Calculated properties

formula & symmetry & system & method & remark & result \\
\hline
corundum (alumina) & - & O-site Cl paired with interstitial H, charge 0, C1 symmetry, local vibrational mode: the 2nd highest of 3, a bend or wag of H across its bonds to Al and Al & r2SCAN & - & ν$_{harm}$ 1337 cm-1; harmonic vibrational frequency (80-site supercell, single k-point) 1351 cm-1; harmonic wavenumber with deuterium substituted for the hydrogen atom of the defect 983 cm-1 \\
α-quartz silica & P3$_{2}$21 & interstitial B, charge +1, C1 symmetry, local vibrational mode: the 2nd highest of 3 & HSE06 at r²SCAN's lattice & its lab check passed, but had no case like this; the structure may be metastable in r2SCAN & ν$_{harm}$ 1358 cm-1 \\
3C-SiC & F-43m & interstitial N, 3C polytype, charge +2, C2v symmetry, local vibrational mode: the only one, mainly a stretch of C-N & PBEsol at r²SCAN's lattice & - & ν$_{harm}$ 1503 cm-1 \\
monoclinic ZrO2 & P21/c & Al on Zr's site next to C on O's site, charge +3, at a 3-fold site of O, C1 symmetry, local vibrational mode: the highest of 3, mainly a stretch of O-C & r2SCAN & its lab check passed, but had no case like this & ν$_{harm}$ 1474 cm-1; harmonic frequency with ¹³C substituted for ¹²C at the defect C atom 1439 cm-1; harmonic LVM frequency with one ¹⁶O located 1.27 Å from the defect C replaced by ¹⁸O 1444 cm-1 \\
diamond cubic silicon & Fd$\bar{3}$m & interstitial H paired with interstitial N, charge 0, C1 symmetry, local vibrational mode: the 3rd highest of 4 & r2SCAN & the structure may be metastable in r2SCAN & ν$_{harm}$ 1067 cm-1; harmonic vibrational frequency (64-site supercell, single k-point) 1072 cm-1; harmonic vibrational frequency with the defect's ¹⁴N replaced by ¹⁵N 1041 cm-1 \\
gaseous ClO3⁺ & - & singlet, cation of: chlorine trioxide & ωB97X-D3(BJ) & - & harmonic frequency ω_1 (of 6 modes, lowest first) 490 cm-1; harmonic frequency ω_2 (of 6 modes, lowest first) 548 cm-1; harmonic frequency ω_3 (of 6 modes, lowest first) 548 cm-1; harmonic frequency ω_4 (of 6 modes, lowest first) 1089 cm-1; harmonic frequency ω_5 (of 6 modes, lowest first) 1416 cm-1; harmonic frequency ω_6 (of 6 modes, lowest first) 1417 cm-1 \\
beta-silicon nitride & P6$_{3}$/m & Si-site C paired with Si-site Mg, charge -1, C1 symmetry, local vibrational mode: the 2nd highest of 3 found about its light atoms & r2SCAN & further local modes may be missing & ν$_{harm}$ 1207 cm-1; harmonic frequency with ¹³C substituted for ¹²C at the defect C atom 1186 cm-1; harmonic wavenumber after ¹⁴N → ¹⁵N isotope substitution at an N site 1.40 Å from the defect C atom 1202 cm-1 \\
hydroxylated rutile SnO2(110), with 4.7 terminal OH and 4.7 bridging OH per nm² & - & band of the bend of OH bonded to Sn (6 modes per cell), supercell cross-section 1.3 nm² & r²SCAN+rVV10 & such values missed their lab check in r2SCAN+rVV10 & intensity-weighted average harmonic wavenumber 938 cm-1; harmonic frequency with H replaced by D 691 cm-1 \\
hydroxylated ($\bar{1}$11) surface of monoclinic HfO$_{2}$ with 2.3 terminal OH/nm² and 2.3 bridging OH/nm² & - & band of the bend of CH bonded to two C (mixed with the bend of OH bonded to two Hf; the 8th highest in wavenumber of 9 such; one mode per cell) at the reacting site after the step OH* + aniline → NHPh* + H2O, supercell cross-section 1.3 nm² & rev-vdW-DF2 & such values missed their lab check in r2SCAN+rVV10; the product may have lower forms & ν̃_harm 836 cm-1 \\
IGZO (InGaZnO$_{4}$) & P2/m & Ga-site Si paired with an O self-interstitial, Ga and Zn ordered in rows, charge -1, C1 symmetry, local vibrational mode: the highest of 4 & r2SCAN & its lab check passed, but had no case like this & ν$_{harm}$ 921 cm-1; harmonic vibrational frequency with silicon-30 substituted for the defect's silicon-28 atom 918 cm-1; harmonic LVM frequency with the defect's ¹⁶O replaced by ¹⁸O 882 cm-1; harmonic LVM frequency with one ¹⁶O located 1.66 Å from the defect Si replaced by ¹⁸O 916 cm-1 \\
gaseous Ge(O)H & - & name: hydridooxogermanium & ωB97X-D3(BJ) & - & harmonic frequency ω_1 (of 3 modes, lowest first) 478 cm-1; harmonic frequency ω_2 (of 3 modes, lowest first) 930 cm-1; harmonic frequency ω_3 (of 3 modes, lowest first) 1833 cm-1 \\
bixbyite indium oxide & Ia$\bar{3}$ & In-site Ga paired with interstitial H, charge +1, C1 symmetry, local vibrational mode: the 2nd highest of 4, a bend or wag of H across its bond to O & PBEsol at r²SCAN's lattice & - & ν$_{harm}$ 1002 cm-1 \\
hexagonal gallium nitride & - & Ga-site Al paired with interstitial H, charge +1, Cs symmetry, local vibrational mode: the highest of 6, mainly a stretch of N-H & PBEsol at r²SCAN's lattice & - & ν$_{harm}$ 3441 cm-1 \\
cubic diamond (carbon) & - & As at a substitutional site paired with N at a substitutional site, charge 0, Cs symmetry, local vibrational mode: the only one found about its light atoms & r2SCAN & further local modes may be missing & ν$_{harm}$ 1469 cm-1; harmonic vibrational frequency with the defect's ¹⁴N replaced by ¹⁵N 1445 cm-1 \\
wurtzite aluminum nitride & P6$_{3}$mc & interstitial C, charge 0, Cs symmetry, local vibrational mode: the only one, mainly a stretch of N-C & HSE06 at r²SCAN's lattice & the ground state's spin is unsure & ν$_{harm}$ 1584 cm-1 \\
otherwise H-terminated Si$_{0.5}$Ge$_{0.5}$(001)-(2×1) & - & band of the rock of SiH3 bonded to Si (mixed with the motion of the slab's own bonds; 4 modes per cell) at the reacting site after the step Si2H6(g) → SiH3* + SiH3* (at the two atoms of one dimer (bare Si and bare Si)), supercell cross-section 2.5 nm² & PBEsol & the product may have lower forms & intensity-weighted average harmonic wavenumber 488 cm-1 \\